Calculated properties

- the reaction ScBr* → Sc* + Br* on Al/Sc-terminated Al3Sc(111): harmonic transition-state theory on r²SCAN+rVV10//rev-vdW-DF2 (remark: the same calculation in rev-vdW-DF2 missed its lab check on barriers) log10 of the forward rate constant in s⁻¹ at 200 °C 0.3, log10 of the forward rate constant in s⁻¹ at 300 °C 2.4, log10 of the forward rate constant in s⁻¹ at 400 °C 3.9, common logarithm of the rate constant of the back reaction in s⁻¹ per site, at 300 °C and unit coverages 11.3
- WS2 (4 layers, stacked AbA BcB CaC AbA), sites lettered from the bottom, anions in capitals, in an applied vertical field D/ε0, positive upward, atoms held fixed, steps are vacuum above minus below, without the applied field's own drop: r²SCAN+rVV10 (remark: not checked against measurements) potential step under an external out-of-plane electric field of -2 V/nm -4245.0 mV, potential step under an external out-of-plane electric field of -1 V/nm -2203.7 mV, potential step under an external out-of-plane electric field of -0.4 V/nm -978.7 mV, potential step under an external out-of-plane electric field of 0 V/nm -162.1 mV, potential step under an external out-of-plane electric field of 0.4 V/nm 654.5 mV, potential step under an external out-of-plane electric field of 1 V/nm 1879.2 mV